First-principles data

| formula | case | theory | remark | result |
|---|---|---|---|---|
| the aqueous cleavage of the Si-Cl bond of SiCl2(OH)-Cl by acid hydrolysis with H3O⁺ | 3 further explicit waters, etchant at 1 mol/L, associative path | r2SCAN-D4/SMD//B3LYP-D4 | this method missed its lab check; probably too high, as the hydronium must stay beside the bond | Gibbs energy of activation at 25 °C taken as the largest increase from the reactants or any preceding minimum 70.4 kJ mol⁻¹; log10(k_Eyring/s⁻¹) per bond at 25 °C with 1 mol/L etchant 0.5 |
| OH⁻-mediated Si–O bond scission in the SiO2 model cluster Si(OH)3-OSiF3 in water | 3 further explicit waters, etchant at 1 mol/L, an alternative to the lowest path found, associative path | ωB97M-V/SMD//B3LYP-D4 | this method missed its lab check | Gibbs energy of activation at 25 °C taken as the largest increase from the reactants or any preceding minimum 61.7 kJ mol⁻¹ |
| HF-aided breaking of the Si-Br bond of SiH3-Br by H2O under aqueous conditions | 3 further explicit waters, etchant at 1 mol/L, an alternative to the lowest path found, associative path | LC-ωPBE-D3(BJ)/SMD//B3LYP-D4 | this method missed its lab check | Gibbs energy of activation at 25 °C taken as the largest increase from the reactants or any preceding minimum 35.5 kJ mol⁻¹ |
| the aqueous cleavage of the Si-Si bond of Si(OH)3-SiH2BH3⁻ (a cluster model of boron-doped silicon) by F⁻ | 3 further explicit waters, etchant at 1 mol/L, associative path | ωB97M-V/C-PCM//B3LYP-D4 | this method missed its lab check; continuum solvation is poor at so high a charge | Gibbs energy of activation at 25 °C taken as the largest increase from the reactants or any preceding minimum 107.3 kJ mol⁻¹; log10(k_Eyring/s⁻¹) per bond at 25 °C with 1 mol/L etchant -6.0 |
| Si–O bond cleavage in Si(OSiH3)2Cl-OSiH3 (a cluster model of SiO2) by H3PO4 in aqueous solution | 3 further explicit waters, etchant at 1 mol/L, associative path | ωB97M-V/C-PCM//B3LYP-D4 | this method missed its lab check | Gibbs energy of activation at 25 °C taken as the largest increase from the reactants or any preceding minimum 83.4 kJ mol⁻¹; log10(k_Eyring/s⁻¹) per bond at 25 °C with 1 mol/L etchant -1.8 |
| the aqueous cleavage of the Si-C bond of Si(CH2SiH3)(OH)2-CH2SiH3 (a cluster model of SiC or SiCO) by water (helped by H2PO4⁻) | 3 further explicit waters, etchant at 1 mol/L, dissociative path | r2SCAN-D4/SMD//B3LYP-D4 | this method missed its lab check | Gibbs energy of activation at 25 °C taken as the largest increase from the reactants or any preceding minimum 133.5 kJ mol⁻¹; log10(k_Eyring/s⁻¹) per bond at 25 °C with 1 mol/L etchant -10.6 |
| aqueous cleavage of the Si-O bond of Si(OSi(OH)3)2(OH)-OSi(OH)3 (a cluster model of SiO2) by F⁻ | 3 further explicit waters, etchant at 1 mol/L, associative path | LC-ωPBE-D3(BJ)/SMD//B3LYP-D4 | this method missed its lab check | Gibbs energy of activation at 25 °C taken as the largest increase from the reactants or any preceding minimum 67.1 kJ mol⁻¹; log10(k_Eyring/s⁻¹) per bond at 25 °C with 1 mol/L etchant 1.0 |
| H3O⁺-assisted hydrolysis of Si(OH)2F–OSiH3 (a cluster mimicking SiO2) at the Si–O bond in water | 3 further explicit waters, etchant at 1 mol/L, associative path | LC-ωPBE-D3(BJ)/SMD//B3LYP-D4 | this method missed its lab check; probably too high, as the hydronium must stay beside the bond | Gibbs energy of activation at 25 °C taken as the largest increase from the reactants or any preceding minimum 84.4 kJ mol⁻¹; log10(k_Eyring/s⁻¹) per bond at 25 °C with 1 mol/L etchant -2.0 |
| F⁻-assisted Ge–Si hydrolysis step in the aqueous etching of SiGe (modeled by the Ge(SiH3)(OH)2-SiH3 cluster) | 3 further explicit waters, etchant at 1 mol/L, associative path | ωB97M-V/C-PCM//B3LYP-D4 | this method missed its lab check; ωB97M-V's barriers for Ge and SiGe are far above those from measured etch rates | Gibbs energy of activation at 25 °C taken as the largest increase from the reactants or any preceding minimum 121.5 kJ mol⁻¹; log10(k_Eyring/s⁻¹) per bond at 25 °C with 1 mol/L etchant -8.5 |
| the aqueous cleavage of the Si-O bond of Si(C2H5)(OH)2-OSiH3 (a cluster model of a low-k film or a silane's monolayer) by water | 3 further explicit waters, in pure water, associative path | LC-ωPBE-D3(BJ)/SMD//B3LYP-D4 | this method missed its lab check | Gibbs energy of activation at 25 °C taken as the largest increase from the reactants or any preceding minimum 111.0 kJ mol⁻¹; log10 k (Eyring, per bond, k in s⁻¹, 25 °C, pure water) -6.7 |
| wet-etch step in which aqueous NH2OH, reacting through its O, breaks the Ti-O bond of Ti(OH)3-OTi(OH)3 (cluster model for TiO2) | 3 further explicit waters, etchant at 1 mol/L, an alternative to the lowest path found, a path on which the metal first binds the new group | r2SCAN-D4/SMD//B3LYP-D4 | this method missed its lab check; the metal has fewer neighbors than in many solids, so may react far more easily than its film; the metal may hold too few waters; ωB97M-V's barriers on metals are below measured ones; forms with a further bridge, which can be much lower, were left out | Gibbs energy of activation at 25 °C taken as the largest increase from the reactants or any preceding minimum 42.4 kJ mol⁻¹ |
| aqueous cleavage of the Si-O bond of SiF3-OH by OH⁻ | 3 further explicit waters, etchant at 1 mol/L, associative path | DLPNO-CCSD(T)/CBS//B3LYP-D4 plus ωB97M-V/SMD solvation | this method missed its lab check | Gibbs energy of activation at 25 °C taken as the largest increase from the reactants or any preceding minimum 80.3 kJ mol⁻¹; log10(k_Eyring/s⁻¹) per bond at 25 °C with 1 mol/L etchant -1.3 |